ordered WS$_{1.5}$Se$_{0.5}$ (P3m1, trigonal), P at the S position ($\mathrm{P_{S}}$) (site 1 of 3), 16.7% P substitution
functional: PBE+D3(BJ)
theoretical E$_{LUMO}$ − E$_{HOMO}$: 0.000 eV

ordered Si$_{0.5}$Ge$_{0.5}$ (Cm, monoclinic)
functional: DFT-PBEsol
theoretical E$_{LUMO}$ − E$_{HOMO}$: 0.076 eV

Ga3AlN4 (Cmmm), C substituting for N (next to 1 Al and 5 Ga), 25% C
functional: DFT-HSE06
remark: doubtful: the step to a band edge, which was taken from another method's bands, may not hold here
theoretical E$_{LUMO}$ − E$_{HOMO}$: 0.000 eV

ordered InAs$_{0.75}$Sb$_{0.25}$ (R3m, rhombohedral), Cd at the In position ($\mathrm{Cd_{In}}$) (site 1 of 4), 25% Cd substitution
functional: DFT-PBE
theoretical E$_{LUMO}$ − E$_{HOMO}$: 0.000 eV

ordered Ge$_{0.9}$Si$_{0.1}$ (R3m, rhombohedral), neutral Ge vacancy defect ($\mathrm{Vac_{Ge}}$) (site 1 of 9), 30-atom simulation cell
functional: GFN1-xTB (tight binding)
theoretical E$_{LUMO}$ − E$_{HOMO}$: 0.000 eV

SnSiC2 (P3m1), Bi substituting for Sn (site 3 of 3), 16.7% Bi
functional: DFT-PBEsol
theoretical E$_{LUMO}$ − E$_{HOMO}$: 0.083 eV

Ga6P2As3Sb (P3m1), neutral P-on-Ga antisite (site 5 of 6), 36-atom cell
functional: DFT (LDA)
theoretical E$_{LUMO}$ − E$_{HOMO}$: 0.000 eV

4H-germanium, neutral interstitial Cu ($\mathrm{Cu_{i}}$), 32-atom simulation cell
functional: GFN1-xTB (tight binding)
theoretical E$_{LUMO}$ − E$_{HOMO}$: 0.000 eV

S7 Se1 Sn2 Ti2 (P3m1, trigonal), Al at the Sn position ($\mathrm{Al_{Sn}}$) (site 2 of 2), on 1 of 6 sublattice sites
functional: PBE+D3(BJ)
remark: doubtful: the moment doesn't fit the electron count, so bands are partly filled on this k-mesh
theoretical E$_{LUMO}$ − E$_{HOMO}$: 0.000 eV

As1 Ca2 Cl1 (P3m1, trigonal), neutral Ca vacancy defect ($\mathrm{Vac_{Ca}}$) (4-fold site), biaxial ε$_{∥}$ = +1.5%, (0001) plane in the ordered lattice's basis, cell size 36 atoms
functional: HSEsol
theoretical E$_{LUMO}$ − E$_{HOMO}$: 0.839 eV
highest spin moment of any atom: 0.244 Bohr magnetons

Cd2 Mg1 Te4 Zn1 (I$\bar{4}$, tetragonal), Bi at the Te position ($\mathrm{Bi_{Te}}$), 6.25% Bi substitution
functional: DFT-HSE06
theoretical E$_{LUMO}$ − E$_{HOMO}$: 0.182 eV

thallium iodide (I4/mmm, tetragonal), neutral I vacancy defect ($\mathrm{Vac_{I}}$), biaxial ε$_{∥}$ = +1% on (001), 32 atoms/cell
functional: DFT-PBE
theoretical E$_{LUMO}$ − E$_{HOMO}$: 0.000 eV

ordered Ge$_{0.375}$Si$_{0.625}$ (P1, triclinic), In at the Si position ($\mathrm{In_{Si}}$) (site 5 of 5), on 1 of 20 sublattice sites
functional: DFT-r2SCAN
theoretical E$_{LUMO}$ − E$_{HOMO}$: 0.000 eV

calcium digermanide (P$\bar{3}$m1, trigonal), Cd at the Ca position ($\mathrm{Cd_{Ca}}$), on 1 of 9 sublattice sites
functional: DFT-PBEsol
theoretical E$_{LUMO}$ − E$_{HOMO}$: 0.000 eV

Hf2 S2 Se4 Zr1, Nb at the Hf position ($\mathrm{Nb_{Hf}}$) (next to 1 S and 5 Se) in a sheet, on 1 of 6 sublattice sites
functional: PW91
theoretical E$_{LUMO}$ − E$_{HOMO}$: 0.000 eV

As1 B2 Sb1 (R3m, rhombohedral), Ge at the B position ($\mathrm{Ge_{B}}$) (next to 3 As and 1 Sb), on 1 of 16 sublattice sites
functional: DFT-r2SCAN
theoretical E$_{LUMO}$ − E$_{HOMO}$: 0.000 eV

Ge3Si (C2/m), neutral Si-on-Ge antisite (next to 4 Ge), under +1% of biaxial strain in the (11-20) plane, 32-atom cell
functional: GFN1-xTB (tight binding)
theoretical E$_{LUMO}$ − E$_{HOMO}$: 0.000 eV

Mo1 S2 Te2 W1 (P3m1, trigonal), neutral Te vacancy defect ($\mathrm{Vac_{Te}}$) (next to 3 Mo), 24-atom simulation cell
functional: r2SCANh
remark: doubtful: the step to a band edge, which was taken from another method's bands, may not hold here
theoretical E$_{LUMO}$ − E$_{HOMO}$: 0.000 eV

Ga2AlAs2Sb (P3m1), neutral Al interstitial, 24-atom cell
functional: rSCAN
theoretical E$_{LUMO}$ − E$_{HOMO}$: 0.000 eV

selenium (P3$_{1}$21, trigonal), substitutional Cl impurity ($\mathrm{Cl_{Se}}$), 11.1% Cl substitution
functional: PBE+D4
theoretical E$_{LUMO}$ − E$_{HOMO}$: 0.000 eV

B1 Ga1 P2 (P3m1, trigonal), neutral P vacancy defect ($\mathrm{Vac_{P}}$) (next to 3 B and 1 Ga), 36-atom simulation cell
functional: DFT-PBEsol
remark: doubtful
theoretical E$_{LUMO}$ − E$_{HOMO}$: 0.000 eV

SrMg2Bi2 (P-3m1), neutral Mg interstitial, 30-atom cell
functional: DFT-PBEsol
remark: doubtful: the moment doesn't fit the electron count, so bands are partly filled on this k-mesh
theoretical E$_{LUMO}$ − E$_{HOMO}$: 0.000 eV

ordered Sn$_{0.5}$Si$_{0.5}$O$_{2}$ (I$\bar{4}$, tetragonal), F at the O position ($\mathrm{F_{O}}$), 12.5% F substitution
functional: DFT-PBE
theoretical E$_{LUMO}$ − E$_{HOMO}$: 0.000 eV

Cd1 Hg1 S1 Se1 (P3m1, trigonal), neutral native Se interstitial ($\mathrm{Se_{i}}$), 36-atom simulation cell
functional: DFT-PBEsol
theoretical E$_{LUMO}$ − E$_{HOMO}$: 0.000 eV